| Crystal | Space group | Functional | ΔE vs. competing phases [meV per atom] |
|---|---|---|---|
| AlV2O4 | I4_1/amd | r²SCAN+U | -47 |